Computed values

## Mg₂Al₂Po₅ (P3̄m1)
r2SCAN+rVV10 results
electron mass (in the ab plane): 0.058 m_e
electron mass (along c): 0.12 m_e

## Li₆NBr₂Cl (I4/m)
DFT-r2SCAN results
nearest neighbours (Li–N): 1.90 Å
nearest neighbours (Li–Cl): 2.46 Å
nearest neighbours (Li–Br): 2.72 Å